DFT results

[r2SCAN with a full core hole] amorphous Ga-Zn oxide (Ga:Zn = 1:5), O atom (neighbours Zn at 1.91 Å (which has 4 O), Zn at 1.93 Å (4 O), Zn at 1.95 Å (4 O)), defect-free, quenched sample 7, 1 eV broadening, energy scale calibrated to ZnO's measured peak (remark: not checked against measurements; a learned potential made the glass): peak cross-section of the O K-edge absorption (1st of 5 peaks) = 0.79 Mb, peak cross-section of the O K-edge absorption (2nd of 5 peaks) = 0.74 Mb, peak cross-section of the O K-edge absorption (3rd of 5 peaks) = 0.88 Mb, peak cross-section of the O K-edge absorption (4th of 5 peaks) = 0.72 Mb, peak cross-section of the O K-edge absorption (5th of 5 peaks) = 0.36 Mb